Simulation summary

Formula & Theory & net spin moment [Bohr magnetons per atom] & measured \\
\hline
full-Heusler VCo$_2$Sn & r²SCAN & 0.8 & saturation moment per atom 0.302 μB (L2_1 Heusler) \\